{"compound": "hafnium titanium germanide (Hf2TiGe2)", "space_group": "P4/mbm", "method": "PET-OMat-S (machine-learned potential)", "lowest q = 0 optical phonon frequency ν_opt (minus sign if imaginary) [1/cm]": 78.61}
{"compound": "K2CdSiS4", "space_group": "I-42m", "method": "PET-MAD-S 1.6 (machine-learned potential)", "lowest q = 0 optical phonon frequency ν_opt (minus sign if imaginary) [1/cm]": 52.45}
{"compound": "intermetallic Ti5VRhNi", "space_group": "Pmm2", "method": "PET-OMat-S (machine-learned potential)", "lowest q = 0 optical phonon frequency ν_opt (minus sign if imaginary) [1/cm]": 146.9}
{"compound": "Y2Au3Si", "space_group": "Pmm2", "method": "MACE-MPA-0 (machine-learned potential)", "lowest q = 0 optical phonon frequency ν_opt (minus sign if imaginary) [1/cm]": 52.07}